transition state of the gas-phase reaction MoO2Br2 + SiH(OSiH3)3 → Mo(OSi(OSiH3)3)(OH)Br2, singlet path; second reactant: a molecular model of a hydride; surface modeled: silica by ωB97X-D3(BJ) -> imaginary frequency ν‡ (absolute value) 1115 1/cm, bond length d_Mo–Si of the additional bond between the two reacting species 3.29 angstrom, bond order (Mayer) of the additional Mo···Si bonding interaction between the reactants 0.18, bond length d_Mo–H of the additional bond between the two reacting species 2.44 angstrom, bond order (Mayer) of the additional Mo···H bonding interaction between the reactants 0.20, net charge of the first reactant fragment from Hirshfeld population analysis 0.05 e
rutile SnO<sub>2</sub>, aluminum–fluorine defect pair (AlSn–FO), most stable geometry for each charge state by HSE06 hybrid DFT (remark: not checked against measurements) -> hydrostatic strain-induced shift in formation energy for charge state q = 0 at ΔV/V = -1.5% -137 meV, hydrostatic strain-induced shift in formation energy for charge state q = 0 at ΔV/V = +1.5% 122 meV, change in defect formation energy at -2% biaxial strain in the (001) plane for charge state 0 -188 meV, change in defect formation energy at +2% biaxial strain in the (001) plane for charge state 0 89 meV, strain-induced shift in formation energy for charge state q = 0, uniaxial stress along [100], ε = -1% -15 meV, strain-induced shift in formation energy for charge state q = 0, uniaxial stress along [100], ε = +1% 14 meV
F-43m InP containing 7.3×10²⁰ cm⁻³ of Ge_P defects (3.7% of P sites), regular array of uncharged dopant atoms, r2SCAN+rVV10-optimized cell of the undoped host, spin-orbit effects omitted by LAK on r²SCAN geometries (remark: not checked against measurements; its carriers are neither clearly free nor bound; the valence band edge is ill-defined) -> calculated mean height above the valence band edge of the minority-spin impurity band in the forbidden gap 0.10 eV, calculated bottom of the in-gap minority-spin impurity band, measured from the valence band maximum -0.01 eV, calculated E<sub>top</sub> − E<sub>VBM</sub> of the minority-spin in-gap impurity band 0.28 eV, occupied fraction of the minority-spin impurity band in the gap 61 %, Ge-projected weight of the in-gap impurity band (minority spin) 19 %, weight of the minority-spin in-gap impurity band on the neighbors of Ge 19 %
monoclinic P21/c HfO<sub>2</sub> doped with 9.38% Ce on the cation sites, no applied stress, one SQS realization with cell contents Hf<sub>29</sub>Ce<sub>3</sub>O<sub>64</sub> by HSE06 on r²SCAN+rVV10 geometries (remark: not checked against measurements) -> calculated E<sub>gap</sub> (counting any defect levels) 4.06 eV
a-In–Ga–Zn–O with cation ratio In:Ga:Zn = 10:1:1, Zn atom (neighbours O at 1.91, 1.96, 2.02 and 2.08 Å; nearest metal In at 3.06 Å; 2.66 Å from the defect) at interstitial H (charge +1; as a hydroxyl; nearest metals In at 2.5 Å, In at 2.7 Å, Zn at 2.7 Å, In at 2.9 Å and In at 3.1 Å) by HSE06 on r²SCAN geometries (remark: such values missed their lab check; a learned potential made the glass) -> ⁶⁷Zn quadrupolar coupling constant C_Q 36.4 MHz, quadrupolar asymmetry parameter η<sub>Q</sub> 0.71
amorphous SiO2 with 4.1 OH per nm², reaction O-[C5H13O2Si]* + MoCl5 → O-MoCl4* + [C5H13O2Si]Cl at a full inhibitor layer of trimethoxy(propyl)silane (bound by Si(nPr)(OMe)3 + H* → SiC5H13O2* + CH4O; 2.8 per nm²), 1.45 nm² cell, gas at 10 Pa by transition-state theory on HSE06-D3(BJ)//r²SCAN+rVV10 (remark: not checked against measurements; an unconfirmed saddle; one patch of a glass that a learned potential made; the slab has a lower form; with estimated vibrations) -> Arrhenius activation energy at 400 °C, relative to the adsorbed state 2.51 eV, log10 of the rate constant from the adsorbed state in s⁻¹ at 400 °C -6.6, log10 of the fraction of impinging molecules that react at 400 °C -19.6
amorphous Ga-Zn oxide (Ga:Zn = 1:1), Zn atom (bonded to 4 O; 3.67 Å from the defect) at an O vacancy (charge 0; the missing O was bonded to 3 Ga; nearest metals Ga at 1.5 Å, Ga at 1.7 Å, Ga at 2.7 Å, Zn at 3.1 Å and Zn at 3.2 Å) by LAK on r²SCAN geometries (remark: such values missed their lab check; a learned potential made the glass) -> ⁶⁷Zn quadrupolar coupling constant C_Q 16.9 MHz
amorphous In-Ga-Zn oxide (In:Ga:Zn = 1:1:4), O atom (bonded to 1 In and 2 Zn; 3.69 Å from the defect) at interstitial H (charge -1; as a hydroxyl; nearest metals Zn at 2.4 Å, Zn at 2.4 Å, Ga at 3.1 Å, In at 3.4 Å and Ga at 3.4 Å) by r2SCAN meta-GGA (remark: not checked against measurements; a learned potential made the glass; metals trap two of the electrons, and in HSE06 such forms are almost never as stable as charge +1; without the cell's charged background, about 0.2 eV higher per unit of positive charge; with the core hole its sign may differ) -> initial-state O 1s binding energy relative to the average for oxygen in the defect-free film -0.71 eV, initial-state O 1s core-level binding energy shift relative to the same atom in the defect-free structure -0.16 eV